tetragonal scandium cobalt nickel boride (ScCoNiB2) (I-4m2) by WC → V/N 10 Å^3/atom
MgBi2HfO6 (R3), +4.5% shear strain between [11-20] and [0001] by HSE06+BSE → n at 589 nm including e–h interaction 2.494